When a wurtzite Al0.67Sc0.33N(0001) film sandwiched between two Mo(110) electrodes under short-circuit boundary conditions (8 cation planes thick, ordered alloy with zigzag chains of the rarer cation, bcc Mo strained to fit the film, abrupt single-domain model, with Ru in place of the metal of the electrode's first plane at its top interface, polarized toward the top interface) is calculated with TASK on r2SCAN+rVV10 geometries (remark: not checked against measurements; an electrode reconstructed), the shift of the top interface's electron barrier from the unmodified interface's is -0.11 eV.